{"formula": "Y2Rh3Sn5", "sg": "#36", "xc": "r2SCAN+rVV10", "ρ [g/cc]": 8.64, "energy relative to the most stable decomposition products [meV per atom]": -17, "cohesive energy of the solid [eV/atom]": 5.14, "total density of states (TDOS) at E_F [per eV per atom]": 0.39}
{"formula": "Mn2FeGa3", "sg": "#64", "xc": "r2SCAN", "elastic shear modulus [GPa]": 70, "Young's modulus of elasticity [GPa]": 173}
{"formula": "MgZnSi2As4", "sg": "I-4", "xc": "HSE06", "theoretical min. direct gap [eV]": 1.81, "theoretical E_gap with SO coupling [eV]": 1.75, "ρ [g/cc]": 4.10, "energy relative to the most stable decomposition products [meV per atom]": 12}
{"formula": "ScZr2N3", "sg": "#71", "case": "(103)-oriented surface", "xc": "the study of adsorption in HSE06+D4 (starting from r2SCAN's structures)", "hydrogen adsorption energy E_ads at the HSE06-D4 level [eV]": -0.25, "chlorine adsorption energy E_ads at the HSE06-D4 level [eV]": -2.49, "HSE06+D4 adsorption energy difference (H minus Cl) [eV]": 2.24}
{"formula": "AgSbSe", "sg": "Pnma", "case": "neutral Ag vacancy, Ag-rich", "xc": "r2SCAN", "energy of formation [eV]": 0.2}
{"formula": "olivine-type Mg2SiSe4", "xc": "HSE06", "theoretical min. direct gap [eV]": 3.06, "theoretical E_gap with SO coupling [eV]": 3.05}
{"formula": "ScMg11Cd", "sg": "#12", "case": "hydrogen in an interstitial position", "xc": "r2SCAN", "binding energy E_b of one inserted H atom [eV]": 0.18, "ΔV on adding one H atom [Å³]": 1.0, "change in the cell's net magnetic moment due to a single hydrogen interstitial [μB]": 0.00}
{"formula": "Pb15Zr16WO48", "sg": "P1", "xc": "r2SCAN", "ρ [g/cc]": 7.98}
{"formula": "Nb2BeGe", "sg": "#38", "xc": "r2SCAN", "heat of formation [eV/atom]": -0.5}
{"formula": "K3TeCl", "sg": "#62", "xc": "HSE06", "theoretical bandgap energy [eV]": 2.8}
{"formula": "KAgHfTe3", "sg": "#11", "case": "(10-1)-oriented surface", "xc": "r2SCAN+rVV10", "specific surface energy [J m-2]": 0.3}
{"formula": "Y6TeO12", "sg": "R-3", "xc": "HSE06", "theoretical bandgap energy [eV]": 4.8}